DFT results

TiPtAg in I4mm by HSE12s => incompressibility 160 GPa
AgCu<sub>6</sub>Si in P-6m2, hexagonal by r²SCAN+rVV10 (remark: doubtful: it includes the strain energy of another functional's geometry) => formation enthalpy 0.02 eV atom⁻¹
BaPdInAl in R3m, rhombohedral by DFT-PBEsol (remark: doubtful) => ρλ figure of merit for c-axis transport 25.34 10⁻¹⁶ Ω m²
ZrTe<sub>2</sub> in P2<sub>1</sub>/m, monoclinic by SCAN => calculated smallest valence-to-conduction band gap at the same k-point 0.645 eV
Zr<sub>2</sub>CuPdAl<sub>2</sub> in C2/m, monoclinic by DFT-r2SCAN (remark: without LO-TO splitting) => maximum zone-center phonon frequency (no LO-TO splitting) 419 cm^-1
Ca3Bi2Se6 in R-3m by DD-r²SCANH => calculated smallest valence-to-conduction band gap at the same k-point 1.770 eV
SrIrZnGa in R3m, rhombohedral by DFT-PBEsol => wavenumber of the lowest-lying optical phonon at the Brillouin zone centre (negative if imaginary) 70.01 cm^-1, phonon-limited basal-plane resistivity at 300 K 26.23 μΩ-cm, phonon-limited resistivity along the c axis at 300 K 162.9 μΩ-cm, electron-phonon coupling parameter 0.576, mean free path l<sub>e</sub> of conduction electrons at 300 K 4.616 nm
Hf<sub>4</sub>Ga<sub>2</sub>CN in P-3m1, trigonal by SCAN+rVV10 (remark: doubtful: the average over energy may be far from the value at the Fermi level itself, and can even change the other way) => N(E) within ~0.2 eV of E<sub>F</sub> 0.325 states/eV per atom
Na<sub>3</sub>LuI<sub>6</sub> in R3, rhombohedral by DFT-PBEsol => Debye temperature from elastic constants 114.1 K
La3ScS4 in Cmmm by r²SCAN+SOC => cell volume per atom 23.6 A^3/atom
WTiSi<sub>3</sub>C<sub>5</sub> in P3m1, trigonal, -2.4% [11-20] uniaxial strain, lateral dimensions fixed by DFT-r2SCAN (remark: doubtful: the cells may differ in a second way, such as a distortion that only some of them made, so their differences needn't come from the stated change) => N(E) within ~0.2 eV of E<sub>F</sub> 0.222 states/eV per atom, strain energy per atom 5.555 meV/atom, axial stress under uniaxial loading (tensile positive) -8.861 GPa
YScAl<sub>2</sub>O<sub>6</sub> in R-3, rhombohedral by HSE06+BSE => ground-state direct-exciton binding energy 1.128 eV, E<sub>opt</sub> (first bright exciton) 5.736 eV, refractive index at 589 nm including excitonic effects 1.959